* SiHI₃* → SiI₃* + H* on the Si-terminated NiSi₂(111) surface: rev-vdW-DF2 (remark: this method missed its lab check) E_TS − E_IS, with the adsorbed reactant as initial state 0.47 eV, transition-state energy relative to the gas-phase reactant -0.22 eV
* amorphous In-Ga-Zn oxide (In:Ga:Zn = 2:1:2), O atom (neighbours Zn at 2.02 Å (which has 3 O), Zn at 2.09 Å (4 O), In at 2.15 Å (5 O), In at 2.18 Å (6 O); 2.74 Å from the defect) at an O vacancy (charge +1; the missing O was bonded to 1 In and 3 Zn; nearest metals Zn at 1.6 Å, Zn at 1.9 Å, In at 2.5 Å, Zn at 3.2 Å and Zn at 3.5 Å): r²SCAN (remark: not checked against measurements; a learned potential made the glass; this form is never the stable one in HSE06) ¹⁷O isotropic hyperfine coupling constant -35.1 MHz, smallest-magnitude ¹⁷O A-tensor principal component -30.0 MHz, intermediate-magnitude principal value of the ¹⁷O hyperfine tensor -30.1 MHz, ¹⁷O hyperfine principal value (largest in magnitude) -45.0 MHz
* β-silicon carbide, H interstitial: HSE06 upper limit of the stable charge-state range 1 e, lowest value of q among the stable charge states -1 e
* gas-phase reaction Zn(NMe2)(OH) → Zn(OH) + NMe2: a collision-limit estimate on PBE0-D3(BJ) (remark: not checked against measurements) log10(k∞,max/s⁻¹) at 200 °C -10.7, log10(k∞,max/s⁻¹) at 300 °C -5.6, log10(k∞,max/s⁻¹) at 400 °C -2.1
* MoCl₂* → MoCl* + Cl* on the Si-terminated Mo₃Si(110) surface: optB88-vdW//rev-vdW-DF2 (remark: this method puts whole depositions too far uphill) reaction energy at infinite separation of the adsorbed species 0.21 eV
* the reaction CH3CHCH2* → CH2CHCH2* + H* on Ir(211): harmonic transition-state theory on RPBE//rev-vdW-DF2 log10 of the forward rate constant in s⁻¹ at 200 °C 11.1, log10 of the forward rate constant in s⁻¹ at 300 °C 11.4, log10 of the forward rate constant in s⁻¹ at 400 °C 11.6, 300 °C reverse rate constant per site at unit coverages, log10(k/s⁻¹) 4.6, log10 of the fraction of gas-phase collisions with the surface that lead to reaction at 300 °C 0.0
* tetragonal niobium phosphide (NbP) in No. 109, freestanding (100) thin film (t = 1.17 nm), thickness of 7 atomic planes: PBEsol on rescaled r2SCAN geometries (remark: functionals differ widely on its moments) max. site magnetic moment 0.00 μ_B
* ZnEt2 adsorbed on β-Si3N4(0001) with 6.0 NH2 and 6.0 NH per nm², coverage 0.67 per nm², intact: r2SCAN+rVV10 sum of the net atomic Bader charges over the adsorbate -0.10 e, ΔE_vac on adsorption 0.71 eV
* NH/TiN(111) (1 ML, bulk-continuation N sites), Hf atom (in C6H18HfN3; bonded to 3 N, and to 3 N of the surface) of the adsorbed product of the step N-H* + Hf(NMe2)4 → N-Hf(NMe2)3* + HNMe2, θ = 1.08 nm⁻²: r2SCAN ΔSCF on r2SCAN+rVV10 geometries (remark: its lab check passed, but had no case like this; an idealized termination; its calibration, in a metal, may not carry over; the product may have lower forms; less sure for a transition metal in a compound) Hf 4f7/2 core-level binding energy (CLBE, Fermi-level reference, aligned to one measured peak) 15.65 eV
* a-InGaZnO (In:Ga:Zn = 3:1:2), O atom (bonded to 2 In and 2 Zn; 3.15 Å from the defect) at interstitial H (charge +1; as a hydroxyl; nearest metals Zn at 2.4 Å, In at 2.7 Å, In at 2.7 Å, In at 2.7 Å and Ga at 3.4 Å): HSE06 on r2SCAN geometries (remark: such values missed their lab check; a learned potential made the glass) ¹⁷O quadrupolar coupling constant C_Q -1.52 MHz
* gas-phase dissociative electron attachment e⁻ + SiH2(nPr) → SiH2 + nPr⁻: CCSD(T)//ωB97X-D3(BJ) (remark: not checked against measurements) thermochemical onset at 0 K 2.62 eV
* zinc-blende SiGe, B substituting for Si adjacent to the Si vacancy, an ordered alloy, charge 0, spin 1/2, about Cs symmetry, nucleus: Ge with 3 Si at 2.40 to 2.41 Å, with the most spin: PBEsol on HSE06 geometries spin density integrated over the atom's Voronoi cell 0.276 electrons